Calculated properties

a-In–Ga–Zn–O with cation ratio In:Ga:Zn = 2:1:3, O atom (bonded to 2 In and 1 Zn; 2.67 Å from the defect) at an O vacancy holding one H (charge +1; as H on metal; the missing O was bonded to 3 In; nearest metals In at 2.1 Å, In at 2.2 Å, In at 2.6 Å, Ga at 2.7 Å and Ga at 3.2 Å) by r2SCAN (remark: not checked against measurements; a learned potential made the glass; without the cell's charged background, about 0.2 eV higher per unit of positive charge; with the core hole its sign may differ) => O 1s BE shift (initial state only) vs. mean O BE of the defect-free film -0.33 eV, initial-state chemical shift of the O 1s XPS binding energy from the same atom's defect-free value 0.19 eV
amorphous Ga-Zn mixed oxide with a molar Ga-to-Zn ratio of 1:2, O atom (bonded to 1 Ga and 2 Zn at 1.79 to 1.93 Å), pristine structure from quench run 6 by LAK on r2SCAN geometries (remark: such values missed their lab check; a learned potential made the glass) => ¹⁷O C_Q 4.19 MHz
4H-silicon carbide [P6_3mc], C-on-Si antisite defect next to Sc replacing Si, 4H polytype, charge -1, on the Si site with 4 C at 1.88 to 1.89 Å, atom: Sc with 4 C at 2.10 to 2.15 Å, part of the defect by PBEsol ΔSCF on r2SCAN geometries (remark: such values missed their lab check, which had only other elements) => Sc 2p BE shift referenced to the scandium-on-silicon defect with charge -1 -0.04 eV
bare WC(0001), ending in W, ordered monolayer of the phosphonic acid C12H27O3P (R-PO(OH)2 → RPO3H* + ½ H2, R = dodecyl), coverage 3.9 molecules nm⁻², 2 per surface cell by BEEF-vdW on rev-vdW-DF2 geometries (remark: this kind of calculation missed its lab check; such changes were mostly too negative) => coating-induced work function change -2.64 eV
OsSi [Pm-3m], free-standing 1.91 nm thick (100) film, 13 atomic layers, both faces Si-terminated by r2SCAN (remark: magnetic here, unlike the bulk, perhaps spuriously) => geometry-optimised interlayer separation (layers 1 and 2 from the top) 1.481 angstrom, geometry-optimised interlayer separation (layers 2 and 3 from the top) 1.441 angstrom, geometry-optimised interlayer separation (layers 3 and 4 from the top) 1.500 angstrom
bare TiN(100) surface, Ta atom (in Cl4Ta; bonded to 4 Cl, and to N of the surface) of the adsorbed product of the step TaCl5 → TaCl4* + Cl*, areal coverage of 0.86 per square nanometer by r2SCAN ΔSCF on r2SCAN+rVV10 geometries (remark: not checked against measurements; the product may have lower forms; less sure for a transition metal in a compound) => Ta 4f7/2 BE shift from Ta with 5 bonded Cl neighbors in TaCl5 vapor (WF of the adsorbate-free surface added) -7.24 eV, Ta 4f7/2 binding-energy shift excluding final-state relaxation, with the pre-adsorption surface work function added (reference: Ta bonded to 5 Cl in gas-phase TaCl5) -3.72 eV, final-state (FS) term of the Ta 4f7/2 CLS (ref. Ta bound to 5 Cl in TaCl5 gas, adsorbate-free surface WF added) -3.52 eV
bare Pt(111), C atom (bonded to H and 2 C, and to Pt of the surface; one of 3 alike) of intact adsorbed pyridine, coverage 0.94 per nm² by r2SCAN+rVV10 => d(C–H) 1.08 angstrom, shortest C–C bond 1.43 angstrom, longest C-C bond distance 1.47 angstrom, d(C–Pt_surf) 2.19 angstrom, vertical distance above the highest heavy atom of the adsorbate-free surface 2.1 angstrom
the reaction CH3N* → CH2N* + H* on Al-terminated NiAl(100) by RPBE//rev-vdW-DF2 (remark: not checked against measurements) => energy change of the surface reaction, each species adsorbed on its own 0.09 eV
AbBcBbA BcCaCcB-stacked bilayer MoSi2N4 with parallel layer orientation, vertical pressure Pz = 2 GPa, site labels in bottom-up order, uppercase anions by LDA (remark: not checked against measurements) => Ev vs. top-surface vacuum level -5.281 eV, conduction-band minimum (CBM) measured from the upper-surface vacuum level -3.797 eV
monoclinic hafnium oxide, S replacing O next to Ti replacing Hf, charge -2, spin 1, on the O site with 3 Hf at a mean 2.08 Å, about C1 symmetry, nucleus: Ti with 6 O at 2.16 to 2.31 Å and 1 S at 2.33 Å, part of the defect and with the most spin by HSE06 (remark: not checked against measurements) => CQ(⁴⁷Ti) -35.0 MHz, quadrupole asymmetry parameter 0.17
polar orthorhombic (Pca21) HfO2 with Y on 6.25% of the cation sites, Ce on 3.12% of the cation sites and compensating vacancies on 1.56% of the O sites, stress-free, one quasi-random Hf29Y2CeO63 cell, single domain, axis 1 the long one and 3 along the polarization as counted from fluorite by r2SCAN (remark: not checked against measurements) => d33 -1.6 pm/V, d31 -3.0 pm/V, d32 -2.0 pm/V, d15 -2.8 pm/V, d24 6.8 pm/V, effective piezoelectric coefficient d33,f of a clamped film along c -3.13 pm/V
splitting of the silicon–hydrogen bond of Si(GeH3)3–H (a cluster mimicking SiGe) by the NH2O⁻ anion in water, 3 additional explicit H₂O, etchant at 1 mol L⁻¹, alternative pathway (associative) rather than the lowest found by ωB97M-V/C-PCM//B3LYP-D4 (remark: this method missed its lab check; the vibrations don't confirm a saddle) => ΔG‡ at 25 °C (maximum rise in G from the reactants or any prior minimum) 70.9 kJ/mol
Si-C bond of SiF3-CH2F cleaved by water in aqueous solution (a cluster model of an as-made or plasma-treated low-k film), 3 additional explicit water molecules, pure water, associative mechanism by DLPNO-CCSD(T)/CBS//B3LYP-D4 plus ωB97M-V/SMD solvation (remark: this method missed its lab check) => ΔG‡ at 25 °C (maximum rise in G from the reactants or any prior minimum) 145.4 kJ/mol, log10 of the reaction rate per bond in 1/s from the Eyring equation for pure water at 25 °C -12.7
adsorbate-free W(110), C atom (bonded to O and Ru, and to 3 W of the surface; one of 2 alike) of intact adsorbed tricarbonyl(1,3-cyclohexadiene)ruthenium, areal coverage of 0.88 per square nanometer by r2SCAN+rVV10 (remark: partly dissociated, with a bond stretched by over 18%) => d(C–O) 1.33 angstrom, d(C–Ru) 2.03 angstrom, minimum adsorbate–substrate bond length d(C–W) 2.12 angstrom, longest C–W(surf) bond length 2.34 angstrom, vertical distance above the highest heavy atom of the adsorbate-free surface 1.6 angstrom
bare Ir(111) substrate, ordered monolayer of the amine C12H27N (R-NH2 → RNH2*, R = dodecyl), coverage 5.24 molecules nm⁻², 1 per surface cell by rev-vdW-DF2 (remark: this kind of calculation missed its lab check; such changes were mostly too negative) => coating-induced work function change -3.71 eV
an extra La atom in densified amorphous SiO2, charge +2, mean over cells' lowest sites by r2SCAN (remark: this method missed its lab check; the glass is a bond-switching model) => nearest-neighbour distance from La 2.29 angstrom